Calculated properties

Task: estimate the HSE06 result for a Sb atom occupying a Ga lattice site in gallium(III) phosphide (charge -1, spin 1/2, about C3v symmetry, nucleus: Sb with 3 P at 2.59 Å, part of the defect and with the most spin) (remark: the isotropic part lacks core polarization).
Answer: A(¹²¹Sb) principal value (smallest in magnitude) 2320 MHz, A(¹²¹Sb) principal value (second largest in magnitude) 2320 MHz and largest-magnitude principal component of A(¹²¹Sb) 3099 MHz

Task: estimate the r2SCAN+rVV10 result for a WS2 multilayer of 6 layers in the AbA BcB CaC BcB CaC AbA stacking order (sites labeled bottom to top, uppercase for anions and lowercase for cations) (remark: not checked against measurements).
Answer: interlayer binding energy per interface 22.39 meV/Å²

Task: estimate the RPBE//r2SCAN+rVV10 result for the etch step HBr(g) → Br (on 1 Al) + H (on 1 O), with the surface's O-Al and O-Al parted (HBr splitting its H-Br bond, starting over Al and O) on amorphous Al2O3 with 7.2 F per nm² (1.11 nm² cell) (remark: not checked against measurements; one patch of a glass that a learned potential made; the surface is metastable, as it has a lower form).
Answer: adsorption energy of the pre-reaction complex (negative if exothermic) -0.23 eV

Task: estimate the r2SCAN+rVV10 result for the reaction F(g) → F(surface) on initially bare Ru(10-10), after adsorbing 13.1 F per nm² (0.92 nm² cell) (remark: this method missed its lab check; r2SCAN+rVV10's magnetism here may be an artefact).
Answer: mean reaction energy between zero coverage and this coverage -4.11 eV